First-principles data

At the PBEsol on HSE06 geometries level, Mn on the Ga site paired with the Ga vacancy in gallium(III) nitride (GaN) (charge state +2, total spin 5/2, point group approx. Cs) (remark: a state with opposed spins is lower; the ground state is unsure; not a gapped ground state in this method) shows a total gallium spin population of 0.14 electrons, a total manganese spin population of 1.77 electrons and a total nitrogen spin population of 3.09 electrons. At the PBEsol on HSE06 geometries level, Li on the Ga site in beta-gallium(III) oxide (+1 charge state, spin-3/2, at the Ga site with 4 O neighbors at an average distance of 1.84 Å, near-Cs symmetry) (remark: the ground state is unsure) shows a total gallium spin population of -0.05 electrons, a total lithium spin population of -0.01 electrons and a total oxygen spin population of 3.06 electrons. At the hybrid DFT (HSE06) level, Ga on the Sn site paired with Ta on the Sn site in rutile stannic oxide in P4₂/mnm, no. 136 (charge state +1, total spin 1/2, point group approx. Cs) shows a total gallium spin population of -0.01 electrons, a total oxygen spin population of 1.02 electrons, a total tin spin population of -0.01 electrons and a total tantalum spin population of 0.00 electrons. At the r²SCAN on HSE06 geometries level, N on P's site next to S on P's site in zinc-blende GaP in F-43m (charge 0, spin 1/2, about Cs symmetry) (remark: this charge is never the stable one) shows a total gallium spin population of 0.52 electrons, a total nitrogen spin population of 0.10 electrons, a total phosphorus spin population of 0.33 electrons and a total sulfur spin population of 0.06 electrons. According to r²SCAN on HSE06 geometries, Ga on Hf's site next to Ga on Hf's site in HfZrO4 in Pc (polar orthorhombic phase, Hf and Zr in alternate (001) planes, charge -1, spin 1/2, about C1 symmetry) (remark: this charge is never the stable one) has a total gallium spin population of -0.01 electrons, a total hafnium spin population of 0.00 electrons, a total oxygen spin population of 1.02 electrons and a total zirconium spin population of -0.01 electrons. At the PBEsol on HSE06 geometries level, Ga on the In site paired with Ga on the In site in bixbyite indium(III) oxide (+1 charge state, spin-1/2, at In sites with 6 and 6 O neighbors at average distances of 2.18 and 2.19 Å respectively, near-C1 symmetry) shows a total gallium spin population of -0.01 electrons, a total indium spin population of -0.01 electrons and a total oxygen spin population of 1.02 electrons. At the r²SCAN on HSE06 geometries level, Ga on the Mg site paired with Ga on the Mg site in magnesia (MgO) (charge state +1, total spin 1/2, approximate point group C2v) (remark: this charge is never the stable one) shows a total gallium spin population of 0.37 electrons, a total magnesium spin population of 0.11 electrons and a total oxygen spin population of 0.52 electrons.